Simulation summary

Ca4MgTe3S2 in Imm2 was studied in SevenNet-0 (machine-learned potential) (remark: doubtful: the cell and its end members may not have kept one structure), where its excess enthalpy over a mechanical mixture of Immm Ca₄MgS₅ and Immm Ca₄MgTe₅ equals 52.49 meV per atom.